DFT results

## ZnTe in F-43m, +0.5% biaxial strain in the (001) plane
DFT-PBE results
theoretical energy band gap: 1.0 eV
experiment: unstrained ZnTe (F-43m): band gap = 2.3 eV (bulk)

## PbSnHf2O6 in P4/mmm
DFT-PBE results
cell volume per atom: 14 Å³/atom